Computed values

Crystal	Symmetry	Case	Theory	Result
Pt4NiGe5	P3m1	-	revTPSS	density of states within about 0.2 eV of the Fermi level 0.443 states/eV per atom
Ta3VC4	Pmmm	-	vdW-DF-cx	density of states within about 0.2 eV of the Fermi level 0.396 states/eV per atom
WLi	Pmma	-	WC	density of states within about 0.2 eV of the Fermi level 0.667 states/eV per atom; mean Fermi velocity 4.463 10⁵ m/s
Ni4AuCuSn2	R-3m	(0001) in-plane biaxial strain of +4.5%	PBEsol	density of states within about 0.2 eV of the Fermi level 0.559 states/eV per atom; energy relative to the unstrained cell 48.23 meV/atom; mean in-plane stress, positive in tension 11.96 GPa
Ni2In-type dicobalt germanide	-	under 6 GPa pressure	WC	density of states within about 0.2 eV of the Fermi level 1.057 states/eV per atom
W3Ni	Pm-3m	-	PBE	density of states within about 0.2 eV of the Fermi level 0.800 states/eV per atom
MgTi2O4	I4/mmm	-	PBE	density of states within about 0.2 eV of the Fermi level 0.399 states/eV per atom; spin polarisation near the Fermi level 94.61 %; largest spin moment on one atom 0.914 μB
Si2CSn	R3m	-	r2SCAN	density of states within about 0.2 eV of the Fermi level 0.276 states/eV per atom; mean Fermi velocity 9.851 10⁵ m/s
Zr5CAs4	R-3m	under 6 GPa pressure	LDA	density of states within about 0.2 eV of the Fermi level 0.413 states/eV per atom
BiNb2Ge2Sb	P4mm	(100) in-plane biaxial strain of +1.6%	LDA	density of states within about 0.2 eV of the Fermi level 0.302 states/eV per atom
ZrReSe4	-	free-standing 2D crystal	PBEsol+SOC	density of states within about 0.2 eV of the Fermi level 0.390 states/eV per atom
RuWMo2	Fm-3m	keeping the NbWMo2 lattice	LDA	density of states within about 0.2 eV of the Fermi level 1.439 states/eV per atom; mean Fermi velocity 3.311 10⁵ m/s
Co3NiCu3In	P-6m2	-	LAK	density of states within about 0.2 eV of the Fermi level 0.704 states/eV per atom; spin polarisation near the Fermi level -63.59 %; largest spin moment on one atom 1.938 μB
TaMoS3Se	P3m1	+3% equibiaxial strain in (0001), other strain components zero	PBE+D3(BJ)	density of states within about 0.2 eV of the Fermi level 0.430 states/eV per atom; energy relative to the unstrained cell 24.68 meV/atom; mean in-plane stress, positive in tension 6.907 GPa
Pt2SnTe6	P-3m1	uniaxial strain ε = -1% along [1-100]	PBE+D3(BJ)-ATM	density of states within about 0.2 eV of the Fermi level 0.481 states/eV per atom; energy relative to the unstrained cell 0.613 meV/atom; uniaxial stress, positive in tension -0.734 GPa
ordered Ta0.5Nb0.5P	Pmm2	-	PBEsol	density of states within about 0.2 eV of the Fermi level 0.178 states/eV per atom